First-principles data

Q: What does PBE barriers and bonds in kinetic Monte Carlo give for Cu on Pd(100) at −2% strain, at 365 K and 0.5 ML/s?
A: The log10 of the islands per cm² is 12.92 and the seed left bare at 1 ML is 1.07 %.

Task: estimate the PBE barriers and bonds in kinetic Monte Carlo result for Au on Pd(100), at 340 K and 0.2 ML/s.
Answer: log10 of the islands per cm² 12.67 and seed left bare at 1 ML 3.70 %

Task: estimate the PBE barriers and bonds in kinetic Monte Carlo result for Rh/Rh(100) at 750 K and 10 ML/s.
Answer: log10 of the islands per cm² 12.48 and seed left bare at 1 ML 7.59 %